Calculated properties

Ga2AlP3 (P3m1), (11-20) facet, 7.7 Å film
functional: PET-MAD-S 1.6 (machine-learned potential)
surface energy γ: 0.9 J m⁻²